## orthorhombic PbZrF₆ (Cmme, No. 67)
r2SCAN results
remark: has imaginary modes
total (electronic + ionic) dielectric constant: 18.2

## triclinic Ba₂Cu₂CrF₁₂ (P1̄, No. 2)
PBEsol+U results
total (electronic + ionic) dielectric constant: 11.8

## tetragonal CaAgF₄ (I4/mcm, No. 140)
r2SCAN and HSE06 results
strongest infrared line wavenumber: 298 1/cm
infrared intensity IIR of the strongest IR-active phonon: 517 km/mol
combined IR intensity of all vibrational modes: 1535 km/mol
wavenumber of the highest-lying longitudinal polar phonon: 504 1/cm

## tetragonal La₂ReO₅ (I4/m, No. 87), valence-band holes
r2SCAN+SOC results
remark: The undoped crystal's own electrons and holes change the coefficient by 10 μV/K or more up to 10¹⁹ per cm³ at 900 K, and the second set's often at heavier doping and lower temperature too. Those values hang on the gap, and on giving electrons and holes the same relaxation time. r2SCAN usually makes a gap too narrow. HSE06 gives these bands a gap of 1.98 eV
Seebeck coefficient α for a doping density of 1e+18/cm³ at 900 K: 457 μV/K
Seebeck coefficient α for a doping density of 1e+19/cm³ at 900 K: 586 μV/K
Seebeck coefficient α for a doping density of 1e+20/cm³ at 900 K: 401 μV/K
Seebeck coefficient α for a doping density of 1e+21/cm³ at 900 K: 198 μV/K